Simulation summary

| compound | symmetry | system | theory | remark | defect formation enthalpy ΔH_f [eV] |
|---|---|---|---|---|---|
| TiMoS₃Te | P3m1 | neutral sulfur-site vacancy (site 1 of 3), 24-atom cell, from the pure elements | PBE+D3(BJ) | - | 1.79 |
| Al₂AsP | P3m1 | neutral phosphorus on the arsenic site (site 2 of 3), 48-atom cell, from the pure elements | MACE-MPA-0 (machine-learned potential) | - | -0.30 |
| TaNb3AsP3 | Cm | neutral P vacancy (site 3 of 3), 24-atom cell, from the pure elements | r2SCAN | - | 4.53 |
| In₃PAsSb | Cm | neutral antimony on the arsenic site, 36-atom cell, from the pure elements | r2SCAN | doubtful: it includes the strain energy of another functional's geometry | 0.46 |
| LaYNb2O8 | C2 | neutral La interstitial, 24-atom cell, from the pure elements | PBEsol | - | 3.35 |
| TiNbC | P3m1 | neutral carbon-site vacancy, 27-atom cell, from the pure elements | PET-OMat-S (machine-learned potential) | - | 2.31 |
| Mg₃ZnO₄ | Pm3̄m | neutral oxygen-site vacancy (next to 4 Mg and 2 Zn), 32-atom cell, from the pure elements | SevenNet-l3i5 (machine-learned potential) | - | 5.44 |
| orthorhombic chromium monoboride | - | neutral chromium on the boron site, 24-atom cell, Cr-rich | PBEsol | - | 3.58 |
| Al₂NP | R3m | neutral nitrogen-site vacancy, 28-atom cell, from the pure elements | PBEsol+D3(BJ) | doubtful: it includes the strain energy of another functional's geometry | 3.55 |
| GeSi₂ | C2/m | neutral interstitial hydrogen, 36-atom cell, Ge-rich | MACE-MPA-0 (machine-learned potential) | - | 1.00 |
| SnGe₅ | P3m1 | neutral interstitial hydrogen, 24-atom cell, Ge-rich | PET-OMat-S (machine-learned potential) | - | 0.87 |
| GaAl2B3N6 | Cm | neutral N vacancy (next to 2 Al and 2 B), 36-atom cell, from the pure elements | PBEsol | - | 4.10 |
| PbSb₄Te₇ | P3̄m1 | neutral antimony on the tellurium site (site 1 of 4), 36-atom cell, from the pure elements | PBEsol | doubtful: it includes the strain energy of another functional's geometry | 0.68 |
| alpha-aluminum oxide | R3̄c | neutral oxygen-site vacancy, 40-atom cell, O-rich | PBE | - | 6.70 |
| Nb₄Se₇Te | P3m1 | neutral selenium-site vacancy (site 5 of 7), 36-atom cell, from the pure elements | PBE | doubtful: it includes the strain energy of another functional's geometry | 2.26 |
| Ga₃AlO₆ | R3 | neutral gallium-site vacancy (site 3 of 3), 40-atom cell, from the pure elements | PBE | - | 8.56 |